{"formula": "Al₂AsSb", "sg": "P3m1", "xc": "PBEsol", "remark": "without LO-TO splitting", "top optical phonon [cm⁻¹]": 354}
{"formula": "Co₄GeSi₃", "sg": "R3", "case": "at a pressure of 1.5 GPa", "xc": "GFN1-xTB (tight binding)", "remark": "without LO-TO splitting", "top optical phonon [cm⁻¹]": 419}
{"formula": "Ni2RuGe", "sg": "Fm-3m", "xc": "PET-OMat-S (machine-learned potential)", "remark": "without LO-TO splitting", "top optical phonon [cm⁻¹]": 197}
{"formula": "WS2", "case": "sheet, +1% uniaxial strain along a shortest lattice vector, other dimensions held", "xc": "PBE", "remark": "without LO-TO splitting", "top optical phonon [cm⁻¹]": 419}